Simulation summary

1. gas-phase ion-pair formation e⁻ + ZrCpBr → ZrBr⁺ + Cp⁻ + e⁻: r²SCAN-D4//ωB97X-D3(BJ) (remark: not checked against measurements) thermodynamic energy threshold E_thr at 0 K 9.69 eV